First-principles data

| Compound | Symmetry | Method | a [Å] | Lattice constant b [Å] | Unit-cell edge length c [Å] |
|---|---|---|---|---|---|
| In4SnO8 | C2/m | r2SCAN meta-GGA | 13.20 | 3.344 | 10.37 |